First-principles data

rVV10 run on Mo1 Re1 Te4 (space group P-6m2, No. 187) finished: mean density of states in a window of roughly ±0.2 eV centred on E_F = 0.581 states/eV per atom, spin polarisation in the vicinity of the Fermi level = 21.94 %, max. atomic spin moment m_s = 0.403 Bohr magnetons
LDA run on Al2 C2 Ti3 Y3 (space group P4mm, No. 99), +3% biaxial strain in the (100) plane finished: mean density of states in a window of roughly ±0.2 eV centred on E_F = 0.751 states/eV per atom
r2SCAN run on ω-Ti, +3% biaxial strain in the (10-10) plane finished: mean density of states in a window of roughly ±0.2 eV centred on E_F = 0.859 states/eV per atom, E_strain = 22.64 meV atom⁻¹, mean in-plane stress σ_∥ (positive = tensile) = 6.753 GPa
PBE run on Ag1 Au4 La2 Pb1 (space group R-3m, No. 166), -3% biaxial strain in the (10-10) plane finished: mean density of states in a window of roughly ±0.2 eV centred on E_F = 0.474 states/eV per atom, E_strain = 7.331 meV atom⁻¹, mean in-plane stress σ_∥ (positive = tensile) = -1.629 GPa
LDA run on LaIr5 (space group P6/mmm) finished: mean density of states in a window of roughly ±0.2 eV centred on E_F = 1.325 states/eV per atom
PBEsol run on Cd2SSe (space group R-3m), +1.6% biaxial strain in the (0001) plane (remark: doubtful: the average over energy may be far from the value at the Fermi level itself, and can even change the other way) finished: mean density of states in a window of roughly ±0.2 eV centred on E_F = 0.130 states/eV per atom
PBEsol run on O2 Pb1 Pd1 (space group Imma, No. 74), -0.75% uniaxial strain along [001] (remark: doubtful) finished: mean density of states in a window of roughly ±0.2 eV centred on E_F = 0.073 states/eV per atom
WC run on TaMoB2 (space group R-3m) finished: mean density of states in a window of roughly ±0.2 eV centred on E_F = 0.327 states/eV per atom, average band velocity magnitude at E_F = 5.234 10⁵ m/s
PBEsol run on rocksalt ZnTe (space group Fm-3m, No. 225) finished: mean density of states in a window of roughly ±0.2 eV centred on E_F = 0.443 states/eV per atom, average band velocity magnitude at E_F = 6.470 10⁵ m/s
PBEsol run on Al1 Mo1 N2 (space group R-3m, No. 166) finished: mean density of states in a window of roughly ±0.2 eV centred on E_F = 0.286 states/eV per atom, average band velocity magnitude at E_F = 6.219 10⁵ m/s
PBE run on Mo1 N2 Zr1 (space group P-6m2, No. 187), +1% uniaxial strain along [1-100] finished: mean density of states in a window of roughly ±0.2 eV centred on E_F = 0.533 states/eV per atom, average band velocity magnitude at E_F = 2.597 10⁵ m/s, E_strain = 1.147 meV atom⁻¹, stress along the uniaxial loading direction (positive for tension) = 3.155 GPa
LDA run on N3 Nb1 Ti1 Zr1 (space group Imm2, No. 44), -0.75% uniaxial strain along [100] finished: mean density of states in a window of roughly ±0.2 eV centred on E_F = 0.406 states/eV per atom